When a 2D slab of hafnium zirconium tin selenide (HfZrSnSe₆) (space group #149) (1L) is calculated with optB88-vdW (remark: doubtful: it includes the strain energy of another functional's geometry), the E_form is -0.91 eV/atom. When Cs4SnTe4 (space group P-43m) is calculated with r2SCAN meta-GGA (remark: doubtful: it includes the strain energy of another functional's geometry), the E_form is -1.01 eV/atom.